Computed values

| Compound | Case | Theory | Remark | Result |
|---|---|---|---|---|
| Σ3 (111)[1-10] symmetric tilt grain boundary in fluorite CoSi2 | tensile loading along the GB normal, 0 K, lateral cell constrained, 30 sites, minimum in-plane width 3.8 Å, GBs 15 Å apart, E_cut = 450 eV, strain referred to the clean bicrystal length | DFT (r2SCAN) | a lower structure of the boundary may exist; the cell has a further fault beside this boundary; not fully relaxed | radius of the largest void, to the nearest nucleus (at 15% strain) 2.2 Å; largest lateral slip between neighbouring atoms (at 15% strain) 0.3 Å |
| Σ11 (113)[1-10] symmetric tilt grain boundary in fcc Ir | tensile loading along the GB normal, 0 K, lateral cell constrained, 22 sites, minimum in-plane width 2.7 Å, GBs 13 Å apart, E_cut = 450 eV, strain referred to the clean bicrystal length | DFT (r2SCAN) | not fully relaxed | radius of the largest void, to the nearest nucleus (at 30% strain) 3.2 Å; largest lateral slip between neighbouring atoms (at 30% strain) 4.0 Å |